DFT results

crystal  symmetry  case  theory  remark  result
non-crystalline In–Ga–Zn oxide with [In]:[Ga]:[Zn] = 1:3:6  -  Ga atom (bonded to 4 O; 3.85 Å from the defect) at an O vacancy holding two H (charge +2; as one H on metal and a hydroxyl; the missing O was bonded to 1 Ga and 3 Zn; nearest metals Ga at 1.8 Å, Zn at 2.1 Å, Zn at 2.3 Å, Zn at 2.8 Å and Zn at 3.3 Å)  LAK on r²SCAN geometries  such values missed their lab check; a learned potential made the glass; the structure isn't a minimum in HSE06  ⁷¹Ga QCC (C_Q) 16.7 MHz
IrSi(011) surface reaction cyclo[CH(SiI3)CHCHCHCH]* → cyclo[CH(SiI2)CHCHCHCH]* + I* (silicon termination, unit cell with b < a < c)  -  -  rev-vdW-DF2  this method missed its lab check  energy barrier for the surface reaction from the adsorbed initial state 0.62 eV; TS energy vs. gas-phase reactant -1.34 eV
reaction of adsorbed HCOOH with adsorbed O to give adsorbed HCOO and adsorbed OH on Ru(0001) pre-covered with 11.8 O atoms per nm²  -  supercell area of 1.02 nm²  optB88-vdW//rev-vdW-DF2  not checked against measurements  ΔE of reaction with adsorbates at infinite separation -0.14 eV
HfH3⁺ + Cl + 2e⁻ channel in electron ionization of gaseous HfH3Cl  -  -  CCSD(T)//ωB97X-D3(BJ)  not checked against measurements  0 K thermochemical limit for the reaction 12.91 eV
adsorbate-free Mo(110)  -  Al atom (bonded to 3 C, and to 3 Mo of the surface) of intact adsorbed AlEt3, at a coverage of 0.89/nm²  r²SCAN ΔSCF on r²SCAN+rVV10 geometries  its lab check passed, but had no case like this; its calibration, in a metal, may not carry over; at best metastable, as a reacted form is lower  EB(Al 2p3/2) (EF = 0, calibrated to one experimental line) 71.99 eV
gas-phase reaction GaI → Ga + I  -  -  a collision-limit estimate on ωB97M(2)//PBE0-D3(BJ)  not checked against measurements; spin-orbit coupling is treated only roughly  log10 of the upper-bound first-order rate constant (s⁻¹) in the high-pressure limit at 200 °C -22.2; log10 of the upper-bound first-order rate constant (s⁻¹) in the high-pressure limit at 300 °C -15.8; log10 of the upper-bound first-order rate constant (s⁻¹) in the high-pressure limit at 400 °C -11.3
gaseous [BH2(OEt)]2  -  -  PBE0-D3(BJ)  -  B-H bond length (central atom to ligand) 1.205 Å; B-O bond length (central atom to ligand) 1.539 Å; IAO partial charge of the central B atom 0.07 e; net atomic charge of the central boron atom by Bader partitioning 2.06 e; d(M···M), M = central atom 2.177 Å
zinc-blende GaAs  F-43m  Cd on Ga's site, charge -1, no free-carrier scattering, 1e20 defects/cm³  HSE06 (partly with r²SCAN force constants) + T-matrix and Boltzmann transport  the same calculation in r2SCAN missed its lab check on dopants that give free carriers  mean phonon-defect scattering rate at 0.5 THz (mass perturbation only) 0.0041 ns⁻¹; mean phonon-defect scattering rate at 1 THz (mass perturbation only) 0.088 ns⁻¹; mean phonon-defect scattering rate at 1.5 THz (mass perturbation only) 0.87 ns⁻¹; mean phonon-defect scattering rate at 2 THz (mass perturbation only) 9.4 ns⁻¹; mean phonon-defect scattering rate at 3 THz (mass perturbation only) 8.7 ns⁻¹; mean phonon-defect scattering rate at 4 THz (mass perturbation only) 1.7 ns⁻¹
the gas-phase ion-pair formation e⁻ + InBr3(NCMe) → InBr2(NCMe)⁺ + Br⁻ + e⁻  -  NCMe: acetonitrile  PBE0-D3(BJ)//ωB97X-D3(BJ)  not checked against measurements  0 K thermochemical limit for the reaction 6.62 eV
Yb-doped tetragonal (P42/nmc) Hf0.5Zr0.5O2 with Yb on 6.25% of cation sites and compensating vacancies on 1.56% of O sites  -  fully relaxed, single Hf15Zr15Yb2O63 SQS  LDA  the same calculation in r2SCAN+rVV10 missed its lab check  energy referenced to the polar Pca21 structure 4.6 meV per formula unit
amorphous Si3N4 with 4.3×10¹⁴ cm⁻² NH2 and 4.3×10¹⁴ cm⁻² NH  -  reaction N-H* + Ge2H6 → N-GeH3* + GeH4, 1.16 nm² supercell, gas pressure 10 Pa  transition-state theory on ωB97M-V//r²SCAN+rVV10  r2SCAN+rVV10 missed its lab check on sticking probabilities; its edge-sharing tetrahedra may be unusually reactive; one patch of a glass that a learned potential made; the slab has a lower form  log10(r_net / s⁻¹) per site at 150 °C, competing reactions neglected -12.3; log10(r_net / s⁻¹) per site at 250 °C, competing reactions neglected -9.9; log10(r_net / s⁻¹) per site at 350 °C, competing reactions neglected -8.2; log10(r_net / s⁻¹) per site at 450 °C, competing reactions neglected -7.0
amorphous ternary oxide containing indium and gallium in a mole ratio of 1 to 2  -  O atom (bonded to 1 In and 2 Ga; 3.11 Å from the defect) at interstitial H (charge +1; as a hydroxyl; nearest metals Ga at 2.4 Å, Ga at 2.4 Å, Ga at 2.7 Å, Ga at 2.8 Å and Ga at 3.0 Å)  r2SCAN  such values missed their lab check; a learned potential made the glass; includes a lasting rearrangement of the glass  ¹⁷O NMR quadrupolar coupling parameter C_Q 6.42 MHz; EFG asymmetry parameter η 0.28
fifth transition state in the aqueous cleavage of the Si-N bond of Si(NHSiH3)(NH2)2-NH2 (a cluster model of silicon nitride) by HF with H3O⁺  -  3 further explicit waters, etchant at 1 mol/L, its parts already together, associative path; at this point: Si-N breaks  B3LYP-D4/C-PCM  -  internuclear distance of the scissile Si–N bond to the leaving group 3.059 Å; modulus of the imaginary frequency ωi 113 cm^-1
Al/Ni(111) adlayer system with atomic Al  -  supercell area of 0.85 nm²  RPBE//rev-vdW-DF2  not checked against measurements; lies above a mixture of thinner and denser layers in rev-vdW-DF2  mean formation energy per adsorbate under Al-rich conditions (μ_Al of the bulk solid) at 4.7 nm⁻² -0.53 eV; mean formation energy per adsorbate under Al-rich conditions (μ_Al of the bulk solid) at 7.1 nm⁻² -0.62 eV
copper dialuminide (CuAl2)  I4/mcm, no. 140  interstitial O-O pair, structure: θ phase, supercell: 96 sites, pair distance: 4.42 Å, shared host neighbours: none, coordination of each O: 4 Al  PBEsol on rescaled r²SCAN geometries  not checked against measurements  binding energy Eb (positive values indicate an attractive interaction) -0.052 eV
monoclinic hafnium(IV) oxide  -  O vacancy complexed with an Al dopant on a Hf site, O site (3 × Hf, 2.04–2.14 Å), q = +1  r2SCAN  -  O Bader charge (one atom, 4.9 Å from the defect center) -1.34 e; O Bader charge (one atom, 5.0 Å from the defect center) -1.33 e; O Bader charge (one atom, 5.2 Å from the defect center) -1.32 e; Hf Bader charge (one atom, 5.8 Å from the defect center) 2.66 e
H3PO4-aided attack of water that breaks the Ge–Ge bond of the Ge cluster model GeH2(GeH3)-GeH3 in the aqueous phase  -  microsolvated by 3 additional H2O, c(etchant) = 1 mol/L, direct path without an adduct  ωB97M-V/SMD//B3LYP-D4  this method missed its lab check  electronic energy ΔE of the prereaction complex referenced to the free reactants -27.6 kJ mol⁻¹; electronic energy of the first transition state relative to the separated reactants (Ge-O forms and Ge-Ge breaks) 123.9 kJ/mol; ΔE_elec(separated reactants → IM, bond cleaved, new group on the centre) 119.3 kJ mol⁻¹; ΔE_elec of the H-transfer transition state TS2 vs. separated reactants 122.8 kJ mol⁻¹; E_elec(PC) rel. to isolated reactants -1.2 kJ mol⁻¹
amorphous ternary oxide containing gallium and zinc in a mole ratio of 5 to 1  -  Ga atom (bonded to 5 O at 1.89 to 1.97 Å) (the lower in coupling of 2 such), pristine structure from quench run 1  HSE06 on r²SCAN geometries  such values missed their lab check; a learned potential made the glass  ⁷¹Ga QCC (C_Q) 11.7 MHz
the reaction SiH3N(CH3)2* → N(CH3)2* + SiH3* on Si-terminated CoSi2(111)  -  -  RPBE//rev-vdW-DF2  the surface itself rearranges; only an estimate, as no saddle converged  energy barrier for the surface reaction from the adsorbed initial state 0.62 eV; TS energy vs. gas-phase reactant 0.69 eV
gaseous MoO2I⁻  -  triplet, anion of: iododioxomolybdenum  ωB97M-V//ωB97X-D3(BJ)  the singlet is spin-contaminated, so the true gap may differ much  singlet–triplet electronic energy gap (ES − ET) 0.15 eV
tantalum(IV) carbide (TaC)  Fm-3m, no. 225  O at a vacancy trap on the C sublattice  r²SCAN+rVV10 on rescaled r²SCAN geometries  not checked against measurements  log10 of the vacancy concentration per host atom required to trap 50% of the O at 100 °C -69.1; log10 of the vacancy concentration per host atom required to trap 50% of the O at 400 °C -38.4; log10 of the vacancy concentration per host atom required to trap 50% of the O at 800 °C -24.3
initially bare Ge(100), with buckled dimers (p(2×2)), after adsorbing 6.3 O per nm²  -  removal of one surface atom as GeO(g), 1.28 nm² cell  HSE06//r²SCAN+rVV10  not checked against measurements; a rebuilt layer, which a real surface needn't reach; an upper bound  energy cost of removal at the easiest site found, with any ligands abstracted from the surface 2.78 eV
an isolated pair of neutral Mg and Al atoms  -  lowest electronic state found, spin-unrestricted  scalar-relativistic CCSD(T)  unlike r2SCAN's  net number of unpaired electrons at 2 Å 1
the reaction Al(CH3)2Cl2* + Rh(CO)2* → Rh(CH3)(CO)2* + Al(CH3)Cl2* on Al/Rh-terminated RhAl(110)  -  -  rev-vdW-DF2  this method puts whole depositions too far uphill  ΔE of reaction with adsorbates at infinite separation -0.13 eV
GaN(10-10) with OH and H coadsorbed one per site on all first-layer Ga and N atoms respectively  -  band of the N-H stretch of weakly hydrogen-bonded NH bonded to three Ga (6 modes per cell), 1.0 nm² surface cell  PBEsol  -  mean length of the bonds involved in the stretch 1.040 Å
bare C54-TiSi2(001)  -  reaction MoO2Cl2 → MoO2Cl* + Cl* at a full inhibitor layer of 3-hexyne (bound by hexyne → C6H9* + H*; 2.6 per nm²), less one molecule per cell,, 1.57 nm² cell, gas at 10 Pa  transition-state theory on r²SCAN+rVV10  not checked against measurements; the product can fall back, so it assumes a further step that takes 1 s; the slab has a lower form; with estimated vibrations  log10(r_net / s⁻¹) per site at 250 °C, competing reactions neglected -10.4; log10(r_net / s⁻¹) per site at 400 °C, competing reactions neglected -8.0; log10(r_net / s⁻¹) per site at 550 °C, competing reactions neglected -6.6
a free-standing (001) film of 6 cation layers cut from polar orthorhombic (Pca21) Hf0.5Zr0.5O2  -  polar axis c, Hf and Zr in alternate planes, 1×2 cell, with 3 × (OH⁻ added on the positive face and H⁺ added on the negative face) per 53 Å² cell  PBEsol on r²SCAN+rVV10 geometries  not checked against measurements; includes the effect of the field from its faces' net charge; rough, as the bare film leaves this phase  formation energy per pair of surface charges from the clean film and H2O (negative when energetically favoured) -1.771 eV
H interstitial in amorphous InGaZnO4  -  -  DD-PBE0  a learned potential made the glass; not checked against measurements; in r2SCAN it would probably ionise first at some sites  standard deviation of the minimum single-jump activation energy across sites (H hopping among metals, charge -1) 0.34 eV
gas-phase dissociative electron attachment e⁻ + IrMe2 → IrMe⁻ + CH3  -  -  B2GP-PLYP-D3(BJ)//ωB97X-D3(BJ)  not checked against measurements; spin-contaminated  0 K thermochemical limit for the reaction 1.60 eV
alpha-Al2O3  R-3c  Si on Al's site, charge 0, spin 1/2, about C3 symmetry, nucleus: O with 3 Al at 1.80 to 1.92 Å, 2.32 Å from the atom with the most spin, mean of 3 alike  HSE06  this charge is never the stable one  principal component of A(¹⁷O) with the smallest absolute value -88.9 MHz; intermediate-magnitude principal value of the ¹⁷O hyperfine tensor -89.0 MHz; ¹⁷O principal hyperfine coupling constant (largest in magnitude) -126 MHz; core-polarization contribution to the ¹⁷O isotropic hyperfine coupling constant 8.42 MHz
rutile GeO2  P42/mnm  Sb on Ge's site, with the pure elements as reservoirs  r²SCAN with HSE06 band edges  not checked against measurements  defect formation energy with EF halfway between the VBM and CBM 0.88 eV; favored charge state for the Fermi level at the gap center 1 e
non-crystalline In–Ga–Zn oxide with [In]:[Ga]:[Zn] = 3:1:2  -  Zn atom (bonded to 4 O; 2.90 Å from the defect) at interstitial H (charge -1; as a hydroxyl; nearest metals Zn at 2.3 Å, Zn at 2.5 Å, In at 2.8 Å, In at 2.8 Å and Zn at 2.9 Å)  HSE06 on r²SCAN geometries  such values missed their lab check; a learned potential made the glass; it may ionize in a larger cell; metals trap two of the electrons, and in HSE06 such forms are almost never as stable as charge +1  QCC C_Q for Zn-67 -15.0 MHz